crystal & symmetry & method & remark & result \\
\hline
EuI2·2H2O & C2/c & r2SCAN+U & - & site-averaged Eu spin moment (incl. induced contributions) 6.99 Bohr magnetons \\
K2Cr(CO3)(PO4) & P21/m & r2SCAN+U & - & site-averaged Cr spin moment (incl. induced contributions) 3 Bohr magnetons \\
YVO3 & Imma & r2SCAN+U & - & site-averaged V spin moment (incl. induced contributions) 2 Bohr magnetons \\
BaLaCoTaO6 & Cm & r2SCAN+U & - & site-averaged Co spin moment (incl. induced contributions) 3 Bohr magnetons \\
V2MoPd & P4/mmm & r2SCAN & - & site-averaged V spin moment (incl. induced contributions) 0.80 Bohr magnetons \\
VAu & C2/m & r2SCAN & With all its spins parallel, the crystal lies 33 meV per spin above this order in r2SCAN, which is far less than in the model. So its spins don't follow the model, and none of these values can be relied on & site-averaged V spin moment (incl. induced contributions) 1.57 Bohr magnetons \\
Tl2TcBr6 & Fm-3m & r2SCAN+rVV10 & - & site-averaged Tc spin moment (incl. induced contributions) 3 Bohr magnetons \\
Zr6MnCu & I4/mmm & r2SCAN & - & site-averaged Mn spin moment (incl. induced contributions) 2.25 Bohr magnetons \\